Simulation summary

* Cu₂CdGeTe₂Se₂ (Fmm2): PBEsol B0 59 GPa
* In₄S₄TeSe (C2/m): PBEsol B0 47 GPa
* TiW₂NbC₄ (Pmm2): MACE-MPA-0 (machine-learned potential) B0 340 GPa
* HfRuN₂ (Pmma): PET-OMAD-S (machine-learned potential) B0 278 GPa
* TiMo₂N (P4/nmm): PBEsol B0 263 GPa
* L12 ZrRh3 (Pm-3m): PBEsol B0 240 GPa
* TaMn₄Os (F-43m): PET-OMat-S (machine-learned potential) B0 263 GPa
* Hf₃MoN₄ (I4/mmm): PET-OMAD-S (machine-learned potential) B0 249 GPa
* In2Ga2AlAs5 (I-4m2): PET-OMat-S (machine-learned potential) B0 56 GPa
* MgBeGeSiAs₄ (I-4): SevenNet-0 (machine-learned potential) B0 62 GPa
* NbNi₂Si₂ (I4/mmm): HSE06 B0 212 GPa
* Ca₃PN₃ (P4/mmm): PBEsol B0 83 GPa
* Au2InSn3 (P-4m2): MACE-MPA-0 (machine-learned potential) B0 65 GPa
* Mg6Te5S (P31m): PBEsol B0 39 GPa
* InAlNSb (P3m1): PBEsol B0 72 GPa
* InGa₃BSb₅ (R3m): PET-OMat-S (machine-learned potential) B0 47 GPa
* Ba₂LuAsO₆ (Fm-3m): SevenNet-l3i5+D3(BJ) (machine-learned potential) B0 147 GPa
* GeSi₄ (C2/m): PET-OMAD-S (machine-learned potential) B0 83 GPa
* Na₂SrSnCl₆ (R3): PBEsol+D3 (remark: doubtful: it relaxed to a cell whose proportions differ from the given one's by over 8%) B0 22 GPa
* In₂GaAsBi₂ (I-4m2): PBEsol B0 43 GPa
* Sc₂CF₂ (P-3m1): rVV10 B0 81 GPa
* ScAg₂Ga (P4/mmm): PBEsol B0 91 GPa
* Ga₃BP₃Sb (Amm2): PET-OMat-S (machine-learned potential) B0 76 GPa
* Cs2RbK3At6 (Cm): PBEsol B0 10 GPa
* Ta3NbW4 (P4/mmm): PET-OMAD-S (machine-learned potential) B0 229 GPa
* CdSc₂Ag (P4/mmm): HSE06 B0 77 GPa
* YHf2Al6 (P6/mmm): PBEsol B0 104 GPa
* Pt2Mo-type MoNi2 (Immm): PBEsol B0 259 GPa
* BeZnGeTe₄ (I-4): PBEsol B0 39 GPa
* WMoCSi (Pmm2): PBEsol B0 265 GPa
* MgZnCd₂Te₄ (Pm): PET-OMAD-S (machine-learned potential) B0 40 GPa
* Ba2SrRuO6 (R-3): MACE-MPA-0 (machine-learned potential) (remark: not the ground state) B0 96 GPa